{"formula": "wurtzite GaN", "sg": "P6_3mc, #186", "case": "Zn-B pair (ZnGa–BGa), q = -1", "xc": "r2SCAN meta-GGA", "remark": "such values missed their lab check", "initial-state shift in N 1s core-electron binding energy (ΔCEBE) from its perfect-crystal value, for a single atom 1.0 Å from the defect center [eV]": -0.67, "mean initial-state N 1s binding energy shift of 2 atoms at 2.3 Å from the defect centre, relative to the pristine crystal [eV]": -0.18, "mean initial-state N 1s binding energy shift of 2 atoms at 2.6 Å from the defect centre, relative to the pristine crystal [eV]": -0.90, "initial-state shift in N 1s core-electron binding energy (ΔCEBE) from its perfect-crystal value, for a single atom 3.1 Å from the defect center [eV]": -0.15, "initial-state shift in N 1s core-electron binding energy (ΔCEBE) from its perfect-crystal value, for a single atom 3.4 Å from the defect center [eV]": -0.79, "initial-state shift in N 1s core-electron binding energy (ΔCEBE) from its perfect-crystal value, for a single atom 3.6 Å from the defect center [eV]": -0.47}
{"formula": "wurtzite AlN", "case": "Zr-Zn pair (ZrAl–ZnAl), q = 0", "xc": "r2SCAN meta-GGA", "remark": "such values missed their lab check", "initial-state shift in N 1s core-electron binding energy (ΔCEBE) from its perfect-crystal value, for a single atom 1.3 Å from the defect center [eV]": 0.10, "initial-state shift in N 1s core-electron binding energy (ΔCEBE) from its perfect-crystal value, for a single atom 2.2 Å from the defect center [eV]": 0.18, "mean initial-state N 1s binding energy shift of 2 atoms at 2.5 Å from the defect centre, relative to the pristine crystal [eV]": -0.40, "mean initial-state N 1s binding energy shift of 2 atoms at 3.2 Å from the defect centre, relative to the pristine crystal [eV]": 0.32, "initial-state shift in N 1s core-electron binding energy (ΔCEBE) from its perfect-crystal value, for a single atom 3.4 Å from the defect center [eV]": -0.42, "initial-state shift in N 1s core-electron binding energy (ΔCEBE) from its perfect-crystal value, for a single atom 4.3 Å from the defect center [eV]": 0.52}